MnVC2 in P-6m2, neutral V vacancy, 36-atom cell
functional: DFT-PBEsol
average nearest-neighbor outward relaxation at the defect site: 0.054 Å
maximum host-atom displacement Δr_max: 0.056 Å